* clean (100)-oriented TiN surface, surface Ti atom (bonded to 5 N, and to Cl of the adsorbate; 0.1 Å below the adsorbate-free surface's top heavy atom; one of 3 alike) beside intact adsorbed BCl3, adsorption density 0.86 nm⁻²: PBEsol ΔSCF on r2SCAN+rVV10 geometries (remark: its lab check passed, but had no case like this; its calibration, in a metal, may not carry over) core-level Ti 2p3/2 binding energy (from the Fermi level, calibrated to one measured line) 454.79 eV